Relaxed structures from a DFT study of Co substituting for Sc at the Σ5 (310)[001] symmetric tilt grain boundary in L12 Al3Sc

They can include metastable forms and reference structures, such as a clean host or a free molecule. Learned potentials proposed many of the starting structures, and made any amorphous part.

A periodic cell (Al132CoSc43), relaxed in r2SCAN with the first 24 atoms held:
176
Lattice="8.1732 0 0 4.0866 12.923 0 0 0 29.1493" pbc="T T T"
Al 3.065 8.679 0.652
Al 7.152 8.679 0.652
Al 3.065 2.18 0.864
Al 7.152 2.18 0.864
Al 1.022 0.281 1.239
Al 5.108 0.281 1.239
Al 5.108 6.674 1.205
Al 9.195 6.674 1.205
Al 3.065 4.714 1.862
Al 7.152 4.714 1.862
Sc 7.152 11.267 1.947
Sc 11.238 11.267 1.947
Al 3.065 8.885 27.265
Al 7.152 8.885 27.265
Al 3.065 2.257 27.366
Al 7.152 2.257 27.366
Sc 5.108 10.694 28.375
Sc 9.195 10.694 28.375
Al 7.152 12.734 28.604
Al 11.238 12.734 28.604
Sc 5.108 3.984 28.725
Sc 9.195 3.984 28.725
Al 3.065 6.12 28.768
Al 7.152 6.12 28.768
Al 5.108 9.312 2.436
Al 9.194 9.312 2.437
Al 1.022 2.921 2.503
Al 5.108 2.922 2.503
Sc 3.065 7.361 3.226
Sc 7.152 7.359 3.223
Al 3.066 0.916 3.26
Al 7.153 0.919 3.255
Al 5.11 5.433 3.856
Al 9.194 5.433 3.856
Al 5.11 11.902 3.856
Al 9.192 11.902 3.856
Sc 3.066 3.524 4.533
Sc 7.153 3.518 4.531
Al 7.151 9.944 4.496
Al 11.238 9.948 4.5
Al 1.026 1.562 5.149
Al 5.105 1.563 5.149
Al 5.111 8.015 5.163
Al 9.193 8.016 5.163
Al 3.065 6.083 5.83
Al 7.15 6.084 5.826
Sc 7.151 12.526 5.812
Sc 11.238 12.542 5.781
Al 5.108 4.156 6.47
Al 9.195 4.156 6.47
Al 5.097 10.586 6.455
Al 9.204 10.586 6.456
Al 3.065 2.203 7.098
Al 7.151 2.208 7.09
Sc 3.064 8.649 7.121
Sc 7.15 8.652 7.123
Al 1.019 0.258 7.722
Al 5.109 0.259 7.722
Al 5.102 6.731 7.766
Al 9.2 6.731 7.767
Sc 3.064 4.776 8.428
Sc 7.15 4.797 8.434
Al 7.149 11.222 8.386
Al 11.236 11.209 8.433
Al 1.024 2.841 9.054
Al 5.102 2.841 9.054
Al 5.041 9.295 9.13
Al 9.258 9.296 9.129
Sc 3.062 0.889 9.648
Sc 7.149 0.912 9.609
Al 3.063 7.422 9.828
Al 7.149 7.36 9.773
Al 5.095 11.873 10.262
Al 9.202 11.875 10.263
Al 5.095 5.45 10.374
Al 9.204 5.451 10.374
Sc 7.149 9.944 10.934
Al 3.062 3.411 11.009
Al 7.148 3.409 11.002
Al 1.03 1.476 11.624
Al 5.096 1.476 11.626
Al 5.085 8.01 11.732
Al 9.213 8.01 11.733
Al 11.235 12.537 12.04
Sc 7.149 5.943 12.373
Sc 3.063 5.95 12.408
Al 7.149 12.402 12.359
Al 5.104 3.979 12.679
Al 9.193 3.98 12.678
Al 4.958 10.595 12.671
Al 9.342 10.595 12.67
Sc 3.062 2.121 13.77
Sc 7.149 2.216 13.821
Al 0.92 0.117 14.03
Al 5.207 0.117 14.029
Co 11.236 11.382 14.033
Sc 3.063 8.795 14.129
Sc 7.15 8.926 14.087
Al 5.128 6.764 14.172
Al 9.174 6.762 14.173
Al 5.117 4.243 15.209
Al 9.19 4.242 15.209
Al 5.032 10.682 15.362
Al 9.268 10.682 15.361
Al 7.152 12.586 15.731
Al 3.065 6.223 15.756
Al 7.152 6.253 15.777
Al 11.238 12.746 15.956
Al 5.118 8.199 16.403
Al 9.186 8.198 16.403
Sc 1.062 1.696 16.523
Sc 5.067 1.697 16.523
Al 3.065 3.638 17.014
Al 7.152 3.614 17.007
Al 7.15 10.008 17.023
Al 11.236 9.993 17.072
Sc 5.113 5.575 17.781
Sc 9.191 5.575 17.781
Al 5.113 12.015 17.784
Al 9.187 12.016 17.784
Al 3.065 1.011 18.418
Al 7.152 1.061 18.438
Al 3.065 7.494 18.415
Al 7.152 7.509 18.413
Al 1.022 2.986 19.065
Al 5.11 2.987 19.065
Sc 5.101 9.415 19.084
Sc 9.199 9.415 19.084
Al 3.065 4.923 19.72
Al 7.151 4.918 19.721
Al 7.15 11.358 19.7
Al 11.236 11.372 19.708
Sc 1.026 0.382 20.351
Sc 5.104 0.382 20.351
Al 5.108 6.852 20.38
Al 9.196 6.852 20.38
Al 3.064 2.331 21.007
Al 7.151 2.332 21.012
Al 3.064 8.78 21.032
Al 7.151 8.78 21.028
Sc 5.108 4.274 21.681
Sc 9.196 4.274 21.681
Al 5.108 10.722 21.669
Al 9.194 10.722 21.669
Al 3.065 6.211 22.313
Al 7.152 6.209 22.312
Al 7.152 12.655 22.299
Al 11.238 12.655 22.296
Al 1.022 1.68 22.938
Al 5.107 1.681 22.938
Sc 5.109 8.143 22.99
Sc 9.195 8.143 22.99
Al 3.065 3.632 23.615
Al 7.151 3.633 23.616
Al 7.152 10.082 23.631
Al 11.239 10.082 23.632
Sc 5.109 12.032 24.243
Sc 9.195 12.032 24.243
Al 5.108 5.568 24.314
Al 9.195 5.568 24.314
Al 3.066 1.026 24.872
Al 7.152 1.026 24.873
Al 3.067 7.462 24.936
Al 7.153 7.463 24.935
Sc 1.021 2.966 25.483
Sc 5.109 2.967 25.483
Al 5.108 9.487 25.586
Al 9.195 9.486 25.586
Al 7.151 11.404 26.223
Al 11.238 11.404 26.223
Al 3.065 4.863 26.337
Al 7.152 4.861 26.339
Al 1.021 0.446 26.894
Al 5.108 0.446 26.893
Sc 5.108 6.9 26.94
Sc 9.195 6.9 26.94

A periodic cell (Al132CoSc43), relaxed in r2SCAN with the first 24 atoms held:
176
Lattice="8.1732 0 0 4.0866 12.923 0 0 0 29.1493" pbc="T T T"
Al 3.065 8.679 0.652
Al 7.152 8.679 0.652
Al 3.065 2.18 0.864
Al 7.152 2.18 0.864
Al 1.022 0.281 1.239
Al 5.108 0.281 1.239
Al 5.108 6.674 1.205
Al 9.195 6.674 1.205
Al 3.065 4.714 1.862
Al 7.152 4.714 1.862
Sc 7.152 11.267 1.947
Sc 11.238 11.267 1.947
Al 3.065 8.885 27.265
Al 7.152 8.885 27.265
Al 3.065 2.257 27.366
Al 7.152 2.257 27.366
Sc 5.108 10.694 28.375
Sc 9.195 10.694 28.375
Al 7.152 12.734 28.604
Al 11.238 12.734 28.604
Sc 5.108 3.984 28.725
Sc 9.195 3.984 28.725
Al 3.065 6.12 28.768
Al 7.152 6.12 28.768
Al 5.108 9.304 2.433
Al 9.195 9.304 2.433
Al 1.023 2.911 2.503
Al 5.108 2.911 2.503
Sc 3.065 7.343 3.218
Sc 7.152 7.343 3.218
Al 3.066 0.91 3.255
Al 7.153 0.909 3.256
Al 5.107 5.414 3.855
Al 9.196 5.414 3.855
Al 5.108 11.891 3.85
Al 9.194 11.891 3.85
Sc 3.066 3.498 4.537
Sc 7.152 3.499 4.536
Al 7.151 9.928 4.486
Al 11.238 9.927 4.489
Al 5.107 7.989 5.148
Al 9.196 7.99 5.149
Al 1.024 1.543 5.153
Al 5.107 1.543 5.153
Al 3.065 6.053 5.821
Al 7.151 6.054 5.819
Sc 7.151 12.513 5.788
Sc 11.238 12.518 5.784
Al 5.108 10.563 6.433
Al 9.195 10.562 6.433
Al 5.106 4.121 6.472
Al 9.197 4.12 6.471
Al 3.064 2.169 7.11
Al 7.152 2.173 7.102
Sc 3.064 8.613 7.121
Sc 7.151 8.618 7.102
Al 1.026 0.227 7.728
Al 5.103 0.228 7.728
Al 5.112 6.681 7.755
Al 9.19 6.681 7.756
Sc 3.063 4.743 8.435
Sc 7.15 4.742 8.419
Al 7.15 11.193 8.377
Al 11.237 11.205 8.352
Al 9.186 9.25 9.038
Al 5.114 9.25 9.037
Al 1.022 2.801 9.068
Al 5.105 2.802 9.069
Sc 7.15 0.854 9.644
Sc 3.064 0.84 9.67
Al 3.063 7.302 9.779
Al 7.151 7.308 9.774
Al 5.117 11.845 10.297
Al 9.183 11.845 10.298
Al 5.119 5.406 10.385
Al 9.181 5.405 10.384
Sc 11.237 9.91 10.884
Al 3.063 3.367 11.016
Al 7.15 3.397 11.014
Sc 7.15 9.91 10.966
Al 1.035 1.447 11.658
Al 5.095 1.447 11.659
Al 5.122 7.972 11.697
Al 9.179 7.972 11.697
Al 11.237 12.532 12.127
Sc 3.063 5.933 12.419
Al 7.151 12.374 12.407
Sc 7.151 5.964 12.483
Al 5.099 3.943 12.672
Al 9.201 3.942 12.673
Al 5.004 10.538 12.823
Al 9.297 10.538 12.822
Sc 3.064 2.119 13.818
Sc 7.149 2.215 13.826
Al 0.916 0.099 14.086
Al 5.212 0.097 14.085
Co 11.238 11.377 14.107
Al 5.03 6.977 14.214
Al 9.273 6.978 14.215
Sc 7.151 8.985 14.179
Al 5.132 4.335 15.172
Al 9.176 4.335 15.172
Al 4.99 10.624 15.421
Al 9.311 10.621 15.418
Al 7.152 6.26 15.718
Al 3.065 6.24 15.78
Al 7.153 12.621 15.778
Al 11.237 12.769 15.986
Sc 1.057 1.747 16.522
Sc 5.071 1.748 16.521
Al 5.213 8.21 16.5
Al 9.092 8.21 16.5
Al 3.065 3.68 16.994
Al 7.151 3.663 17.002
Al 7.151 10.099 17.069
Al 11.236 10.096 17.152
Sc 5.108 5.605 17.786
Sc 9.196 5.605 17.786
Al 5.113 12.079 17.808
Al 9.186 12.079 17.806
Al 3.065 1.061 18.43
Al 7.151 1.104 18.449
Al 3.065 7.535 18.405
Al 7.152 7.54 18.427
Al 1.022 3.025 19.067
Al 5.109 3.026 19.067
Sc 5.097 9.465 19.1
Sc 9.204 9.465 19.101
Al 3.065 4.949 19.722
Al 7.151 4.953 19.721
Al 7.15 11.404 19.721
Al 11.236 11.427 19.719
Sc 1.026 0.426 20.37
Sc 5.104 0.426 20.37
Al 5.106 6.884 20.387
Al 9.198 6.885 20.387
Al 3.064 2.368 21.014
Al 7.151 2.368 21.02
Al 3.065 8.824 21.043
Al 7.151 8.813 21.031
Sc 5.107 4.304 21.684
Sc 9.196 4.304 21.685
Al 5.109 10.757 21.679
Al 9.194 10.757 21.679
Al 3.066 6.237 22.315
Al 7.152 6.237 22.314
Al 7.151 12.686 22.311
Al 11.238 12.688 22.309
Al 1.024 1.709 22.948
Al 5.106 1.71 22.947
Sc 5.108 8.169 22.991
Sc 9.196 8.169 22.991
Al 3.065 3.657 23.622
Al 7.151 3.658 23.62
Al 7.152 10.107 23.636
Al 11.239 10.104 23.64
Al 5.108 5.588 24.316
Al 9.194 5.588 24.316
Sc 5.108 12.054 24.251
Sc 9.195 12.054 24.251
Al 3.066 1.044 24.877
Al 7.152 1.044 24.877
Al 3.067 7.477 24.936
Al 7.153 7.479 24.933
Sc 1.021 2.983 25.488
Sc 5.109 2.983 25.489
Al 5.108 9.499 25.588
Al 9.195 9.499 25.588
Al 7.151 11.411 26.225
Al 11.238 11.412 26.226
Al 3.065 4.872 26.339
Al 7.152 4.872 26.339
Al 1.022 0.455 26.898
Al 5.108 0.455 26.898
Sc 5.109 6.908 26.941
Sc 9.194 6.908 26.941

A periodic cell (Al132CoSc43), relaxed in r2SCAN with the first 24 atoms held:
176
Lattice="8.1732 0 0 4.0866 12.923 0 0 0 29.1493" pbc="T T T"
Al 3.065 8.679 0.652
Al 7.152 8.679 0.652
Al 3.065 2.18 0.864
Al 7.152 2.18 0.864
Al 1.022 0.281 1.239
Al 5.108 0.281 1.239
Al 5.108 6.674 1.205
Al 9.195 6.674 1.205
Al 3.065 4.714 1.862
Al 7.152 4.714 1.862
Sc 7.152 11.267 1.947
Sc 11.238 11.267 1.947
Al 3.065 8.885 27.265
Al 7.152 8.885 27.265
Al 3.065 2.257 27.366
Al 7.152 2.257 27.366
Sc 5.108 10.694 28.375
Sc 9.195 10.694 28.375
Al 7.152 12.734 28.604
Al 11.238 12.734 28.604
Sc 5.108 3.984 28.725
Sc 9.195 3.984 28.725
Al 3.065 6.12 28.768
Al 7.152 6.12 28.768
Al 5.108 9.319 2.432
Al 9.195 9.319 2.433
Al 1.024 2.926 2.505
Al 5.108 2.926 2.504
Sc 3.065 7.371 3.218
Sc 7.153 7.371 3.211
Al 3.066 0.935 3.257
Al 7.153 0.934 3.255
Al 5.11 5.445 3.852
Al 9.194 5.445 3.851
Al 5.108 11.925 3.85
Al 9.194 11.926 3.85
Sc 3.065 3.538 4.546
Sc 7.153 3.536 4.539
Al 7.151 9.97 4.491
Al 11.238 9.971 4.489
Al 5.111 8.038 5.146
Al 9.194 8.038 5.146
Al 1.021 1.588 5.157
Al 5.111 1.589 5.157
Al 3.066 6.111 5.817
Al 7.152 6.11 5.811
Sc 7.151 12.577 5.789
Sc 11.238 12.568 5.786
Al 5.11 10.633 6.438
Al 9.194 10.633 6.438
Al 5.112 4.178 6.472
Al 9.192 4.178 6.473
Al 3.065 2.238 7.125
Al 7.152 2.235 7.117
Sc 3.064 8.696 7.097
Sc 7.151 8.691 7.111
Al 1.02 0.315 7.743
Al 5.108 0.315 7.743
Al 5.105 6.755 7.741
Al 9.198 6.755 7.742
Sc 3.064 4.824 8.406
Sc 7.151 4.816 8.41
Al 7.151 11.295 8.368
Al 11.238 11.296 8.367
Al 5.101 9.338 9.034
Al 9.199 9.338 9.034
Al 1.027 2.904 9.091
Al 5.101 2.904 9.091
Sc 3.064 0.952 9.695
Sc 7.151 0.959 9.7
Al 7.152 7.403 9.717
Al 3.065 7.382 9.801
Al 5.112 11.954 10.31
Al 9.189 11.954 10.309
Al 5.066 5.531 10.38
Al 9.234 5.53 10.379
Sc 7.15 10.01 10.884
Sc 11.237 10.02 10.89
Al 7.15 3.507 11.036
Al 3.064 3.618 11.088
Al 1.031 1.599 11.681
Al 5.099 1.598 11.68
Al 5.076 8.08 11.703
Al 9.223 8.081 11.702
Sc 7.151 6.099 12.29
Al 7.15 12.523 12.319
Al 11.237 12.51 12.336
Al 5.088 4.154 12.719
Al 9.215 4.155 12.72
Al 5.118 10.676 12.783
Al 9.182 10.677 12.783
Co 3.066 5.025 13.748
Sc 7.151 2.249 13.838
Sc 3.064 2.264 13.832
Al 1.024 0.185 14.046
Al 5.105 0.185 14.046
Al 4.931 6.626 13.997
Al 9.373 6.625 13.996
Sc 7.149 8.796 14.07
Sc 3.064 8.905 14.101
Al 4.925 4.177 15.273
Al 9.381 4.175 15.273
Al 5.115 10.66 15.424
Al 9.185 10.662 15.424
Al 7.152 6.134 15.619
Al 7.153 12.615 15.826
Al 11.239 12.604 15.817
Al 3.066 6.176 15.865
Al 5.116 8.085 16.347
Al 9.19 8.086 16.347
Sc 1.014 1.613 16.552
Sc 5.118 1.614 16.552
Al 7.152 3.59 16.945
Al 7.15 9.932 17.039
Al 11.237 9.923 17.038
Al 3.066 3.535 17.151
Sc 5.13 5.512 17.83
Sc 9.174 5.511 17.83
Al 5.111 11.95 17.814
Al 9.192 11.95 17.814
Al 3.066 0.964 18.445
Al 7.153 0.967 18.439
Al 3.065 7.436 18.419
Al 7.152 7.446 18.372
Al 1.005 2.923 19.093
Al 5.127 2.923 19.093
Sc 5.111 9.355 19.077
Sc 9.191 9.355 19.076
Al 3.065 4.864 19.748
Al 7.152 4.87 19.738
Al 7.151 11.307 19.718
Al 11.238 11.306 19.71
Sc 1.021 0.328 20.368
Sc 5.112 0.328 20.368
Al 5.111 6.808 20.389
Al 9.193 6.808 20.389
Al 3.065 2.285 21.019
Al 7.152 2.283 21.027
Al 3.065 8.74 21.032
Al 7.152 8.735 21.027
Sc 5.111 4.236 21.697
Sc 9.193 4.236 21.697
Al 5.108 10.678 21.672
Al 9.197 10.678 21.672
Al 3.066 6.175 22.323
Al 7.152 6.175 22.325
Al 7.152 12.618 22.306
Al 11.239 12.615 22.306
Al 1.024 1.647 22.949
Al 5.107 1.647 22.949
Sc 5.109 8.112 22.995
Sc 9.195 8.112 22.995
Al 3.066 3.605 23.623
Al 7.152 3.605 23.625
Al 7.153 10.052 23.636
Al 11.239 10.051 23.636
Sc 5.109 12.005 24.245
Sc 9.196 12.005 24.245
Al 5.109 5.545 24.322
Al 9.195 5.545 24.322
Al 3.066 1.004 24.88
Al 7.153 1.004 24.88
Al 3.067 7.444 24.939
Al 7.153 7.443 24.94
Sc 1.022 2.949 25.486
Sc 5.109 2.949 25.485
Al 5.108 9.47 25.587
Al 9.195 9.47 25.587
Al 7.151 11.392 26.225
Al 11.238 11.392 26.225
Al 3.066 4.85 26.342
Al 7.152 4.85 26.342
Al 1.022 0.436 26.895
Al 5.109 0.436 26.895
Sc 5.107 6.893 26.942
Sc 9.195 6.893 26.942

A periodic cell (Al132CoSc43, net moment 1 μB), relaxed in r2SCAN with the first 24 atoms held:
176
Lattice="8.1732 0 0 4.0866 12.923 0 0 0 29.1493" pbc="T T T"
Al 3.065 8.679 0.652
Al 7.152 8.679 0.652
Al 3.065 2.18 0.864
Al 7.152 2.18 0.864
Al 1.022 0.281 1.239
Al 5.108 0.281 1.239
Al 5.108 6.674 1.205
Al 9.195 6.674 1.205
Al 3.065 4.714 1.862
Al 7.152 4.714 1.862
Sc 7.152 11.267 1.947
Sc 11.238 11.267 1.947
Al 3.065 8.885 27.265
Al 7.152 8.885 27.265
Al 3.065 2.257 27.366
Al 7.152 2.257 27.366
Sc 5.108 10.694 28.375
Sc 9.195 10.694 28.375
Al 7.152 12.734 28.604
Al 11.238 12.734 28.604
Sc 5.108 3.984 28.725
Sc 9.195 3.984 28.725
Al 3.065 6.12 28.768
Al 7.152 6.12 28.768
Al 5.108 9.312 2.435
Al 9.195 9.312 2.436
Al 1.022 2.918 2.509
Al 5.109 2.919 2.508
Sc 3.065 7.357 3.221
Sc 7.152 7.357 3.221
Al 3.064 0.921 3.261
Al 7.152 0.922 3.261
Al 5.108 5.429 3.858
Al 9.195 5.428 3.857
Al 5.107 11.91 3.857
Al 9.194 11.909 3.857
Sc 3.066 3.517 4.547
Sc 7.152 3.518 4.547
Al 7.151 9.951 4.495
Al 11.237 9.951 4.494
Al 1.022 1.565 5.165
Al 5.108 1.565 5.166
Al 5.108 8.016 5.153
Al 9.194 8.015 5.155
Al 3.064 6.081 5.824
Al 7.15 6.081 5.824
Sc 7.15 12.545 5.801
Sc 11.237 12.545 5.801
Al 5.107 10.599 6.447
Al 9.194 10.6 6.447
Al 5.108 4.149 6.484
Al 9.194 4.148 6.482
Al 3.066 2.201 7.127
Al 7.148 2.201 7.127
Sc 3.063 8.659 7.114
Sc 7.151 8.659 7.115
Al 1.02 0.27 7.754
Al 5.106 0.268 7.755
Al 5.107 6.721 7.751
Al 9.194 6.72 7.754
Sc 3.062 4.78 8.439
Sc 7.15 4.781 8.44
Al 7.147 11.246 8.386
Al 11.239 11.246 8.386
Al 1.019 2.84 9.081
Al 5.106 2.84 9.091
Al 5.107 9.291 9.055
Al 9.193 9.291 9.059
Sc 3.059 0.892 9.706
Sc 7.153 0.892 9.706
Al 3.064 7.361 9.742
Al 7.149 7.362 9.743
Al 5.106 11.896 10.333
Al 9.193 11.896 10.327
Al 5.105 5.459 10.368
Al 9.192 5.458 10.373
Sc 7.153 9.953 10.93
Sc 11.233 9.952 10.93
Al 3.047 3.437 11.046
Al 7.165 3.437 11.046
Al 1.02 1.527 11.693
Al 5.107 1.505 11.691
Al 5.105 8.055 11.776
Al 9.192 8.052 11.779
Sc 3.07 6.026 12.345
Sc 7.144 6.026 12.346
Al 11.234 12.471 12.349
Al 7.151 12.471 12.35
Al 5.106 4.035 12.711
Al 9.193 4.063 12.775
Al 5.106 10.639 12.799
Al 9.194 10.665 12.83
Sc 3.066 2.218 13.821
Sc 7.146 2.219 13.825
Al 1.019 0.206 14.088
Al 5.106 0.176 14.102
Sc 3.054 8.858 14.138
Sc 7.161 8.86 14.14
Al 5.107 6.713 14.224
Al 9.194 6.693 14.185
Al 9.199 3.996 15.322
Al 5.11 4.16 15.261
Al 5.106 10.748 15.415
Al 9.194 10.696 15.459
Al 3.044 6.159 15.79
Al 7.174 6.158 15.79
Al 7.031 12.823 15.881
Al 11.358 12.822 15.881
Al 9.196 8.146 16.418
Al 5.11 8.196 16.426
Sc 5.109 1.655 16.543
Co 1.03 1.817 16.976
Al 3.018 3.507 17.02
Al 7.203 3.503 17.016
Al 7.138 10.029 17.034
Al 11.25 10.028 17.034
Sc 5.109 5.531 17.789
Sc 9.196 5.543 17.796
Al 9.196 12.034 17.782
Al 5.11 12.123 17.763
Al 3.013 1.055 18.396
Al 7.209 1.054 18.394
Al 3.065 7.491 18.386
Al 7.154 7.49 18.387
Al 1.023 2.977 19.087
Al 5.112 2.962 19.061
Sc 5.109 9.416 19.081
Sc 9.195 9.44 19.059
Al 3.061 4.905 19.715
Al 7.156 4.904 19.715
Al 7.142 11.378 19.685
Al 11.25 11.379 19.684
Sc 5.11 0.379 20.343
Sc 1.025 0.38 20.382
Al 5.11 6.846 20.366
Al 9.196 6.851 20.369
Al 3.062 2.326 21.012
Al 7.156 2.326 21.013
Al 3.064 8.782 21.015
Al 7.154 8.783 21.015
Sc 5.109 4.267 21.659
Sc 9.196 4.273 21.683
Al 5.11 10.723 21.661
Al 9.196 10.722 21.659
Al 3.066 6.208 22.303
Al 7.153 6.208 22.302
Al 7.154 12.653 22.296
Al 11.239 12.654 22.296
Al 1.022 1.681 22.946
Al 5.109 1.678 22.935
Sc 5.109 8.143 22.978
Sc 9.196 8.14 22.982
Al 3.067 3.631 23.612
Al 7.152 3.631 23.612
Al 7.155 10.078 23.626
Al 11.238 10.078 23.625
Sc 5.109 12.028 24.238
Sc 9.196 12.03 24.236
Al 5.109 5.566 24.308
Al 9.196 5.568 24.311
Al 3.066 1.025 24.871
Al 7.153 1.025 24.871
Al 3.067 7.461 24.93
Al 7.153 7.462 24.93
Sc 1.022 2.967 25.483
Sc 5.109 2.966 25.482
Al 5.108 9.484 25.581
Al 9.195 9.485 25.583
Al 7.151 11.401 26.22
Al 11.239 11.401 26.219
Al 3.066 4.862 26.336
Al 7.152 4.862 26.336
Al 1.022 0.444 26.891
Al 5.109 0.445 26.891
Sc 5.108 6.899 26.937
Sc 9.195 6.899 26.935

A periodic cell (Al132CoSc43), relaxed in r2SCAN with the first 24 atoms held:
176
Lattice="8.1732 0 0 4.0866 12.923 0 0 0 29.1493" pbc="T T T"
Al 3.065 8.679 0.652
Al 7.152 8.679 0.652
Al 3.065 2.18 0.864
Al 7.152 2.18 0.864
Al 1.022 0.281 1.239
Al 5.108 0.281 1.239
Al 5.108 6.674 1.205
Al 9.195 6.674 1.205
Al 3.065 4.714 1.862
Al 7.152 4.714 1.862
Sc 7.152 11.267 1.947
Sc 11.238 11.267 1.947
Al 3.065 8.885 27.265
Al 7.152 8.885 27.265
Al 3.065 2.257 27.366
Al 7.152 2.257 27.366
Sc 5.108 10.694 28.375
Sc 9.195 10.694 28.375
Al 7.152 12.734 28.604
Al 11.238 12.734 28.604
Sc 5.108 3.984 28.725
Sc 9.195 3.984 28.725
Al 3.065 6.12 28.768
Al 7.152 6.12 28.768
Al 5.109 9.302 2.432
Al 9.194 9.302 2.432
Al 1.022 2.914 2.498
Al 5.109 2.913 2.498
Al 3.066 0.908 3.247
Al 7.152 0.908 3.249
Sc 3.066 7.341 3.219
Sc 7.152 7.339 3.221
Al 5.107 11.886 3.843
Al 9.195 11.884 3.844
Al 5.109 5.414 3.853
Al 9.195 5.414 3.852
Sc 3.066 3.502 4.528
Sc 7.152 3.5 4.529
Al 7.151 9.919 4.484
Al 11.238 9.92 4.487
Al 1.022 1.541 5.135
Al 5.108 1.541 5.136
Al 5.109 7.981 5.156
Al 9.196 7.981 5.156
Al 7.151 6.049 5.829
Al 3.064 6.052 5.819
Sc 7.151 12.509 5.768
Sc 11.238 12.511 5.77
Al 5.109 10.551 6.423
Al 9.195 10.551 6.423
Al 5.113 4.124 6.469
Al 9.19 4.124 6.468
Al 3.065 2.17 7.075
Al 7.151 2.174 7.087
Sc 3.064 8.602 7.124
Sc 7.151 8.603 7.116
Al 1.02 0.221 7.689
Al 5.109 0.221 7.689
Al 5.111 6.671 7.784
Al 9.191 6.671 7.784
Al 7.15 11.186 8.336
Sc 3.064 4.746 8.412
Al 11.236 11.185 8.35
Sc 7.15 4.741 8.455
Al 1.004 2.8 9.019
Al 5.123 2.8 9.019
Al 5.105 9.225 9.052
Al 9.195 9.226 9.052
Sc 3.063 0.836 9.604
Sc 7.15 0.825 9.619
Al 3.064 7.296 9.78
Al 7.151 7.276 9.822
Al 5.092 11.827 10.25
Al 9.207 11.827 10.25
Al 5.109 5.357 10.463
Al 9.19 5.358 10.463
Al 3.065 3.405 10.887
Sc 7.15 9.904 10.888
Sc 11.237 9.919 10.93
Al 7.151 3.351 11.066
Al 0.981 1.415 11.518
Al 5.146 1.418 11.517
Al 5.132 8.007 11.782
Al 9.168 8.006 11.78
Al 7.151 12.405 12.155
Sc 3.063 6.022 12.416
Al 11.237 12.461 12.399
Sc 7.152 5.8 12.591
Co 3.064 1.799 12.656
Al 1.303 3.698 12.844
Al 4.827 3.701 12.844
Al 5.132 10.701 12.772
Al 9.169 10.701 12.772
Sc 7.151 2.215 13.799
Al 1.268 0.396 13.96
Al 4.862 0.396 13.958
Al 5.09 6.94 14.234
Al 9.212 6.944 14.234
Sc 3.065 9.097 14.172
Sc 7.15 9.051 14.175
Al 5.392 4.434 15.208
Al 8.916 4.438 15.206
Al 5.114 10.887 15.416
Al 9.188 10.885 15.417
Al 11.24 12.762 15.681
Al 3.065 6.312 15.791
Al 7.152 6.452 15.823
Al 7.152 12.65 15.932
Sc 1.047 1.775 16.471
Sc 5.085 1.775 16.472
Al 5.089 8.333 16.462
Al 9.216 8.333 16.462
Al 3.067 3.741 17.036
Al 7.153 3.661 17.144
Al 7.151 10.091 17.098
Al 11.238 10.109 17.094
Sc 5.109 5.649 17.809
Sc 9.195 5.649 17.81
Al 5.082 12.079 17.829
Al 9.222 12.079 17.827
Al 3.066 1.096 18.409
Al 7.153 1.077 18.401
Al 3.065 7.577 18.443
Al 7.151 7.564 18.458
Al 1.033 3.039 19.07
Al 5.098 3.039 19.07
Sc 5.108 9.47 19.14
Sc 9.194 9.469 19.139
Al 3.065 4.963 19.729
Al 7.151 4.965 19.74
Al 7.15 11.421 19.72
Al 11.237 11.421 19.731
Sc 1.026 0.433 20.362
Sc 5.106 0.432 20.361
Al 5.103 6.894 20.403
Al 9.201 6.893 20.404
Al 3.065 2.376 21.021
Al 7.151 2.374 20.998
Al 3.065 8.822 21.059
Al 7.151 8.825 21.063
Sc 5.108 4.309 21.697
Sc 9.195 4.309 21.697
Al 5.113 10.767 21.694
Al 9.191 10.767 21.693
Al 3.066 6.241 22.331
Al 7.152 6.242 22.332
Al 7.152 12.696 22.31
Al 11.239 12.697 22.308
Al 1.021 1.714 22.948
Al 5.11 1.714 22.948
Sc 5.108 8.173 23.005
Sc 9.196 8.173 23.004
Al 3.066 3.659 23.627
Al 7.152 3.658 23.626
Al 7.153 10.11 23.648
Al 11.24 10.11 23.648
Al 5.11 5.59 24.326
Al 9.194 5.59 24.327
Sc 5.109 12.059 24.255
Sc 9.196 12.058 24.255
Al 3.066 1.048 24.875
Al 7.152 1.048 24.877
Al 3.067 7.478 24.943
Al 7.153 7.478 24.943
Sc 1.021 2.984 25.493
Sc 5.109 2.985 25.493
Al 5.108 9.503 25.595
Al 9.195 9.503 25.594
Al 7.151 11.415 26.229
Al 11.238 11.414 26.228
Al 3.065 4.874 26.344
Al 7.152 4.873 26.343
Al 1.022 0.456 26.9
Al 5.108 0.456 26.9
Sc 5.108 6.91 26.948
Sc 9.195 6.91 26.948
